When cubic MgIrSb (space group F-43m) is calculated with LDA, the enthalpy of formation is -0.40 eV atom⁻¹. When Mg3AgCu2 (space group P4/mmm) is calculated with r2SCAN, the enthalpy of formation is -0.10 eV atom⁻¹. We ran SevenNet-l3i5 (machine-learned potential) on rhombohedral Zr3ON (space group R-3) and found that its enthalpy of formation is -1.75 eV atom⁻¹. We ran LDA on tetragonal Hf2LiIn (space group P4/mmm) and found that its enthalpy of formation is 0.07 eV atom⁻¹. We ran PET-OMat-S (machine-learned potential) on W2Co6Al3Cu (space group I4mm) and found that its enthalpy of formation is -0.25 eV atom⁻¹. We ran LDA on orthorhombic PtPd3Ge2Si2 (space group Amm2) (remark: doubtful: it includes the strain energy of another functional's geometry) and found that its enthalpy of formation is -0.47 eV atom⁻¹. We ran SOGGA11 on trigonal ordered In0.5Ga0.5Te (space group P3m1) (remark: doubtful: it includes the strain energy of another functional's geometry) and found that its enthalpy of formation is -0.26 eV atom⁻¹. When tetragonal ordered Mg0.5Cd0.5Y (space group P4mm) is calculated with LAK, the enthalpy of formation is -0.13 eV atom⁻¹.